Computed values

Within optB88-vdW, triclinic CaMgTl2BrCl5 [#1] (at 4 GPa) is found to have a calculated energy band gap of 3.53 eV. Within HISS, rhombohedral LuInSe2 [#160] (-1% (0001) biaxial strain) is found to have a calculated smallest direct gap of 2.634 eV, a strain energy of 1.506 meV/atom and a half-trace of the in-plane stress tensor (compression negative) of -0.876 GPa.